Simulation summary

Os2Ge [Pnma] was studied in DFT (r2SCAN), where its volume equals 14.1 Å³/atom.

A (0 0 1) slab of LaPt2Ge2 [P21/c, No. 14] was studied in DFT (r2SCAN), where its adsorption energy of CO calculated with the r²SCAN functional equals -1.199 eV.

Bi2GeS4 [R-3m, No. 166] was studied in HSE06 with spin-orbit coupling, where its ΔEg (smallest vertical gap minus band gap, HSE06 with SOC) equals 0.02 eV and its Eg(HSE06) − Eg(HSE06+SOC) equals 0.49 eV.

Within DFT (r2SCAN), a (1 0 0) slab of La2Ni4SnSb3 [P-4m2, No. 115] (spin-restricted) is found to have a surface formation energy of 0.96 J/m2.

Within evGW0 from r2SCAN, PbTiO4 [I41md] is found to have an Eg^dir (evGW₀) of 2.59 eV.

The (10-11) surface of CuPt-ordered InGaP2 [R3m] was studied in r2SCAN+rVV10 (remark: may be polar), where its surface formation energy equals 1.07 J/m2.

Within DFT (r2SCAN), SrIr3B2 [P6/mmm, No. 191] is found to have a ΔHf of -0.57 eV atom⁻¹.

Within DFT (r2SCAN), TaPd3Pt4 [I4/mmm, No. 139] is found to have a volume of 15.3 Å³/atom.

A (2 2 1) slab of TiVMo2 [Fm-3m, No. 225] was studied in DFT (r2SCAN), where its surface formation energy equals 2.71 J/m2.

Within B3LYP, CuAu31S16 [R-3m, No. 166] is found to have a magnetic moment of 0.00 μB per atom.

A (0001) slab of CrTa2S6 [P-31m, No. 162] was studied in r2SCAN+rVV10, where its work function Φ equals 5.33 eV.

Within DFT (r2SCAN), a (0 0 1) slab of MnIn17Mo3O36 [P1, No. 1] is found to have a surface formation energy of 0.74 J/m2.